Computed values

crystal	symmetry	theory	effective mass of conduction electrons within the a–b plane [m₀]	electron m* (∥ c) [m₀]
trigonal As2 La1 O8 Sc1	P-3m1, no. 164	DFT-r2SCAN	0.94	7.0